- Si(111), with one H on each top Si atom, then modified (H replaced by F: 0.9 per nm²), recoil ejection of F from the surface, kick along the outward normal to the F atom, which has 1 F-Si bond to the surface and is outermost, 1.15 nm² cell at 0 K: r²SCAN molecular dynamics (remark: not checked against measurements) outward kinetic energy left to the F once it has escaped (estimated after a recoil of 6.639 eV) 0.17 eV, outward kinetic energy left to the F once it has escaped (estimated after a recoil of 8.448 eV) 2.22 eV